First-principles data

When a surface Ga atom (bonded to 3 As, and to Cl of the adsorbate; 0.2 Å below the adsorbate-free surface's top heavy atom) beside reacted SiHCl3 (split into Cl2HSi (on As) and Cl (on Ga)) on bare GaAs(110) (coverage 0.74 per nm²) is calculated with r2SCAN+rVV10 (remark: other products may be lower), the smallest bonded Ga–As distance is 2.42 Å, the maximum bond distance r_max(Ga–As) is 2.56 Å and the Ga(surface)-Cl(adsorbate) bond distance is 2.18 Å.